First-principles data

CH2CCH2 adsorbed on Ir(211) by rev-vdW-DF2 -> closest C(ads)–Ir(surf) contact 2.04 Å, longest C–H bond in the adsorbed species 1.10 Å, r$_{max}$(C–C), adsorbate-internal bonds 1.48 Å